{"formula": "GaAl4BN6", "sg": "P3, trigonal", "case": "C substituting for N (C_N) (site 1 of 4), 1/18 substitution", "xc": "WC", "net μ_spin per cell [μB]": 1, "maximum local spin moment [μB]": 0.260}
{"formula": "ordered ZnSe0.8Te0.2", "sg": "Cm, monoclinic", "case": "Fe substituting for Zn (Fe_Zn) (next to 3 Se and 1 Te), 1/15 substitution", "xc": "PBEsol", "net μ_spin per cell [μB]": 4, "maximum local spin moment [μB]": 3.163}
{"formula": "K6CuSi2O8", "sg": "P-1", "case": "F substituting for O (site 4 of 4), 1 in 16", "xc": "r²SCAN", "net μ_spin per cell [μB]": 1, "maximum local spin moment [μB]": 0.609}
{"formula": "Ba2BO3Br", "sg": "P-3m1, trigonal", "case": "Ge substituting for B (Ge_B), 1/6 substitution", "xc": "TM", "net μ_spin per cell [μB]": 1, "maximum local spin moment [μB]": 0.284}
{"formula": "Ga6AlPAs6", "sg": "R3m, rhombohedral", "case": "neutral interstitial Cu atom (Cu_i), cell size N_atoms = 42", "xc": "r2SCAN+D3(BJ)", "remark": "doubtful", "net μ_spin per cell [μB]": 0.228, "maximum local spin moment [μB]": 0.028}
{"formula": "Cd2HgTe3", "sg": "C2, monoclinic", "case": "vanadium substituting for Cd, 25% V doping", "xc": "PBEsol", "remark": "doubtful: the moment doesn't fit the electron count, so bands are partly filled on this k-mesh", "net μ_spin per cell [μB]": 2.592, "maximum local spin moment [μB]": 2.410}
{"formula": "rutile germanium dioxide", "sg": "P4_2/mnm, tetragonal", "case": "B substituting for Ge (B_Ge), 12.5% B doping", "xc": "r2SCAN+D3(BJ)", "net μ_spin per cell [μB]": 0.969, "maximum local spin moment [μB]": 0.236}
{"formula": "K2Zn3O4", "sg": "C2/c, monoclinic", "case": "neutral vacancy on the Zn sublattice (V_Zn) (site 1 of 2), cell size N_atoms = 36", "xc": "r²SCAN", "net μ_spin per cell [μB]": 1.983, "maximum local spin moment [μB]": 0.202}
{"formula": "Ba2ZrPdO6", "sg": "Fm-3m", "case": "V substituting for Zr, 1 in 4", "xc": "PBEsol", "remark": "doubtful", "net μ_spin per cell [μB]": 0.407, "maximum local spin moment [μB]": 0.088}
{"formula": "Cs4TeHI", "sg": "I4mm, tetragonal", "case": "neutral vacancy on the Cs sublattice (V_Cs) (next to 2 H), cell size N_atoms = 35", "xc": "PBEsol", "remark": "doubtful", "net μ_spin per cell [μB]": 0.405, "maximum local spin moment [μB]": 0.080}
{"formula": "α-triphosphorus pentanitride", "sg": "C2/c, monoclinic", "case": "C substituting for N (C_N) (site 2 of 3), 1/20 substitution", "xc": "PBEsol", "net μ_spin per cell [μB]": 1, "maximum local spin moment [μB]": 0.356}
{"formula": "CuSiO₃ (copper(II) metasilicate)", "sg": "Pmma", "case": "B-on-Cu substitution, 1 out of 8", "xc": "r2SCAN+D3(BJ)", "remark": "not the ground state", "net μ_spin per cell [μB]": 6, "maximum local spin moment [μB]": 0.709}